Simulation summary

InAlAgLiS4 (I-4), +1.5% shear, axes [001] and [100] by DD-r²SCANH => computed band gap 3.66 eV
Cd2HgS2Se (Imm2) by PET-MAD-S 1.6 (machine-learned potential) => volume 26.7 Å³ per atom
V2SiAs2S2 (P-6m2) by PET-MAD-S 1.6 (machine-learned potential) => elastic constant C44 51.53 GPa, Poisson's ratio (Hill average) 0.323, longitudinal speed of sound in a polycrystal 5.645 km/s, transverse speed of sound in a polycrystal 2.887 km/s, elastic Debye temperature 369.1 K
Ca2Al2S5 (P-3m1), on the lattice of Ca2Al2Se5 by PET-MAD-S 1.6+D3(BJ) (machine-learned potential) => elastic constant C44 5.33 GPa, Poisson's ratio (Hill average) 0.218